Compound  System  Theory  Result
gaseous TiCl(OH)⁺  doublet, cation of: chloro(hydroxo)titanium  ωB97X-D3(BJ)  distance between Ti and Cl 2.151 Å; distance between Ti and O 1.727 Å; angle between the Ti–Cl and Ti–O bonds 133 °
prereaction complex for gas-phase formation of Ti(HCOO)Cl3 and HCl from TiCl4 and HCOOH by protonolysis  singlet state  ωB97X-D3(BJ)  d(Ti–Cl) for the bond broken by the reaction 2.25 Å; Mayer bond order of the Ti–Cl bond broken in the reaction 0.94; d(H–O) for the bond broken by the reaction 0.99 Å; Mayer bond order of the H–O bond broken in the reaction 0.89; d(Ti–O) for the bond formed by the reaction 2.22 Å; Mayer bond order of the new Ti–O bond made by the reaction 0.28
gaseous TiCl(NH2)2⁺  singlet, cation of: diamidochlorotitanium  ωB97X-D3(BJ)  distance between Ti and Cl 2.141 Å; centre-to-ligand Ti–N distance 1.814 Å; angle between the Ti–Cl and Ti–N bonds 119 °; angle N-Ti-N 115 °
gaseous TiCl3(NH3)⁻  triplet, anion of: amminetrichlorotitanium  ωB97X-D3(BJ)  centre-to-ligand Ti–Cl distance 2.410 Å; distance between Ti and N 2.256 Å; minimum bond angle θ(Cl–Ti–Cl) 119 °; ∠(Cl–Ti–Cl)_max 120 °; minimum Cl-Ti-N angle 94 °; maximum Cl–Ti–N valence angle 95 °
transition state of the gas-phase ligand exchange TiCl4 + SiH3N(CH3)2 → Ti(N(CH3)2)Cl3 + SiH3Cl  reaction path with 2S+1 = 1  ωB97X-D3(BJ)  breaking Ti–Cl bond length 2.48 Å; order of the breaking titanium-chlorine bond from Mayer analysis 0.56; breaking Si–N bond length 2.03 Å; order of the breaking silicon-nitrogen bond from Mayer analysis 0.57; bond-forming Ti···N distance 2.02 Å; Mayer bond order between the bond-forming Ti and N atoms 0.72
gas-phase ligand exchange between TiBr4 and AlCl3 to form TiBr3Cl and AlBrCl2  -  ωB97X-D3(BJ)  Ti-Cl bond length in the first product (bond formed by the reaction) 2.15 Å; MBO of the newly formed Ti–Cl bond in product 1 1.23; partial atomic charge (Hirshfeld) on Ti in product 1 0.33 e; Al-Br distance (new bond, second product) 2.22 Å; Mayer bond order between the newly bonded Al and Br atoms in the second product 1.27; Hirshfeld atomic charge of Al in the second reaction product 0.51 e
gaseous TiCl(OiPr)3  -  PBE0-D3(BJ)  coordination bond length Ti-Cl, central atom to ligand 2.245 Å; coordination bond length Ti-O, central atom to ligand 1.771 Å; IAO charge on the central Ti 1.41 e; q_Bader(Ti), central atom 2.26 e
gaseous TiCl3(NEtMe)⁻  doublet, anion of: trichloro(ethylmethylamido)titanium  ωB97X-D3(BJ)  centre-to-ligand Ti–Cl distance 2.320 Å; distance between Ti and N 1.897 Å; minimum bond angle θ(Cl–Ti–Cl) 109 °; ∠(Cl–Ti–Cl)_max 115 °; minimum Cl-Ti-N angle 105 °; maximum Cl–Ti–N valence angle 111 °
TiCl3I···AlClI2 product complex formed by gas-phase ligand exchange between TiCl4 and AlI3  singlet state  ωB97X-D3(BJ)  d(Ti–Cl) for the bond broken by the reaction 2.47 Å; Mayer bond order of the Ti–Cl bond broken in the reaction 0.61; d(Al–I) for the bond broken by the reaction 4.33 Å; Mayer bond order of the Al–I bond broken in the reaction 0.00; d(Ti–I) for the bond formed by the reaction 2.47 Å; Mayer bond order of the new Ti–I bond made by the reaction 1.46
gaseous TiCl3(OPh)  name: trichloro(phenoxo)titanium  ωB97X-D3(BJ)  centre-to-ligand Ti–Cl distance 2.180 Å; distance between Ti and O 1.729 Å; angle Cl-Ti-Cl 110 °; minimum Cl-Ti-O angle 108 °; maximum Cl–Ti–O valence angle 109 °
gaseous TiCl(OH)3⁺  doublet, cation of: chlorotrihydroxotitanium  ωB97X-D3(BJ)  distance between Ti and Cl 2.297 Å; shortest center-to-ligand Ti-O distance 1.717 Å; largest Ti–O separation between centre and ligand 1.860 Å; minimum Cl-Ti-O angle 71 °; maximum Cl–Ti–O valence angle 116 °; minimum bond angle θ(O–Ti–O) 114 °
gaseous TiCl3(OMe)  -  PBE0-D3(BJ)  coordination bond length Ti-Cl, central atom to ligand 2.189 Å; coordination bond length Ti-O, central atom to ligand 1.718 Å; IAO charge on the central Ti 1.26 e; q_Bader(Ti), central atom 2.14 e